DFT results

Al₃CoTa₂ [R3̄m]
functional: EAM (force field)
remark: doubtful: it relaxed to a cell whose proportions differ from the given one's by over 8%
C44: 34.59 GPa
ν_H: 0.368
polycrystalline longitudinal sound velocity: 4.489 km s⁻¹
S-wave velocity of the polycrystalline material: 2.050 km s⁻¹
Θ_D (elastic): 273.1 K

Al₄As₄HgSe [R3m]
functional: PET-OMat-S (machine-learned potential)
C44: 29.86 GPa
ν_H: 0.267
polycrystalline longitudinal sound velocity: 4.807 km s⁻¹
S-wave velocity of the polycrystalline material: 2.709 km s⁻¹
Θ_D (elastic): 308.1 K

Cd₃Hg₃Se₅Te [P3m1]
functional: Stillinger-Weber (force field)
C44: 20.60 GPa
ν_H: 0.304
polycrystalline longitudinal sound velocity: 3.367 km s⁻¹
S-wave velocity of the polycrystalline material: 1.785 km s⁻¹
Θ_D (elastic): 193.8 K

Al₂AsBP₂ [I4̄m2]
functional: PET-OMAD-S (machine-learned potential)
C44: 57.91 GPa
ν_H: 0.284
H_V (empirical estimate): 7.305 GPa
polycrystalline longitudinal sound velocity: 7.166 km s⁻¹
S-wave velocity of the polycrystalline material: 3.938 km s⁻¹
Θ_D (elastic): 499.7 K

Hg₄MgSeTe₄ [R3m]
functional: PET-OMAD-S (machine-learned potential)
C44: 9.98 GPa
ν_H: 0.374
polycrystalline longitudinal sound velocity: 2.807 km s⁻¹
S-wave velocity of the polycrystalline material: 1.260 km s⁻¹
Θ_D (elastic): 131.8 K

GeSc₂ [P3̄m1]
functional: LDA
C44: 11.47 GPa

CdSeTe₃Zn₃ [R3m]
functional: Stillinger-Weber (force field)
C44: 21.59 GPa
ν_H: 0.310
polycrystalline longitudinal sound velocity: 3.835 km s⁻¹
S-wave velocity of the polycrystalline material: 2.012 km s⁻¹
Θ_D (elastic): 220.1 K

AuCoO₂ [R3̄m]
functional: PET-OMAD-S (machine-learned potential)
C44: 45.99 GPa
ν_H: 0.340
polycrystalline longitudinal sound velocity: 5.183 km s⁻¹
S-wave velocity of the polycrystalline material: 2.553 km s⁻¹
Θ_D (elastic): 386.8 K

S₄SbSc₄ [I4/m]
functional: SevenNet-0 (machine-learned potential)
C44: 24.37 GPa
ν_H: 0.304
polycrystalline longitudinal sound velocity: 5.362 km s⁻¹
S-wave velocity of the polycrystalline material: 2.844 km s⁻¹
Θ_D (elastic): 339.8 K

GaIn₃Sb₄ [P4̄m2]
functional: PBEsol
C44: 28.74 GPa
ν_H: 0.287
H_V (empirical estimate): 3.345 GPa
polycrystalline longitudinal sound velocity: 3.619 km s⁻¹
S-wave velocity of the polycrystalline material: 1.979 km s⁻¹
Θ_D (elastic): 204.7 K

Al₆AsP₃Sb₂ [P3m1]
functional: PBEsol
C44: 28.25 GPa
ν_H: 0.289
H_V (empirical estimate): 5.121 GPa
polycrystalline longitudinal sound velocity: 5.832 km s⁻¹
S-wave velocity of the polycrystalline material: 3.177 km s⁻¹
Θ_D (elastic): 367.8 K

TiNi2Pb [Fm-3m]
functional: LDA
C44: 50.07 GPa
ν_H: 0.428

CuMg₂Ni [Fm3̄m]
functional: r²SCAN
C44: 72.49 GPa
ν_H: 0.299
polycrystalline longitudinal sound velocity: 5.374 km s⁻¹
S-wave velocity of the polycrystalline material: 2.879 km s⁻¹
Θ_D (elastic): 393.6 K

BeMg₃O₄ [I4̄2m]
functional: MACE-MPA-0 (machine-learned potential)
C44: 97.43 GPa
ν_H: 0.298
polycrystalline longitudinal sound velocity: 8.732 km s⁻¹
S-wave velocity of the polycrystalline material: 4.681 km s⁻¹
Θ_D (elastic): 704.6 K

BiCuOTe [P4/nmm]
functional: r²SCAN
C44: 17.98 GPa
ν_H: 0.342
polycrystalline longitudinal sound velocity: 3.550 km s⁻¹
S-wave velocity of the polycrystalline material: 1.739 km s⁻¹
Θ_D (elastic): 215.7 K

Hg3CdSe2Te2 [R3m]
functional: PET-MAD-S 1.6 (machine-learned potential)
C44: 10.64 GPa
ν_H: 0.368
polycrystalline longitudinal sound velocity: 2.834 km s⁻¹
S-wave velocity of the polycrystalline material: 1.294 km s⁻¹
Θ_D (elastic): 136.2 K

LuCuGe [P63mc]
functional: PET-MAD-S 1.6 (machine-learned potential)
C44: 70.48 GPa
ν_H: 0.271
polycrystalline longitudinal sound velocity: 4.043 km s⁻¹
S-wave velocity of the polycrystalline material: 2.266 km s⁻¹
Θ_D (elastic): 288.6 K

MgPb₂SnTe₄ [R3m]
functional: PET-MAD-S 1.6 (machine-learned potential)
C44: 30.21 GPa
ν_H: 0.282
polycrystalline longitudinal sound velocity: 3.123 km s⁻¹
S-wave velocity of the polycrystalline material: 1.722 km s⁻¹
Θ_D (elastic): 179.5 K

HfTaNb2N4 [P4mm]
functional: PET-OMat-S (machine-learned potential)
C44: 54.53 GPa
ν_H: 0.333
polycrystalline longitudinal sound velocity: 6.205 km s⁻¹
S-wave velocity of the polycrystalline material: 3.104 km s⁻¹
Θ_D (elastic): 464.2 K

As₃Ga₂In₅Sb₄ [R3m]
functional: PBEsol
C44: 21.54 GPa
ν_H: 0.293
H_V (empirical estimate): 3.550 GPa
polycrystalline longitudinal sound velocity: 3.784 km s⁻¹
S-wave velocity of the polycrystalline material: 2.048 km s⁻¹
Θ_D (elastic): 218.6 K

CuZn₂Zr₃ [P4/mmm]
functional: MACE-MPA-0 (machine-learned potential)
C44: 66.77 GPa
ν_H: 0.329
polycrystalline longitudinal sound velocity: 4.673 km s⁻¹
S-wave velocity of the polycrystalline material: 2.360 km s⁻¹
Θ_D (elastic): 299.7 K

Hf₂Se₄Te₂W [P3m1]
functional: r2SCAN+rVV10
C44: 14.13 GPa
ν_H: 0.206

CuTi₂W [Fm3̄m]
functional: PBEsol
C44: 86.00 GPa
polarization-averaged intraband plasma energy: 4.600 eV
direction-averaged ρλ: 9.308 10⁻¹⁶ Ω m²
ν_H: 0.326
polycrystalline longitudinal sound velocity: 5.262 km s⁻¹
S-wave velocity of the polycrystalline material: 2.674 km s⁻¹

HfPtRh [P6₃/mmc]
functional: PET-MAD-S 1.6 (machine-learned potential)
C44: 32.99 GPa
ν_H: 0.370
polycrystalline longitudinal sound velocity: 4.110 km s⁻¹
S-wave velocity of the polycrystalline material: 1.867 km s⁻¹
Θ_D (elastic): 247.3 K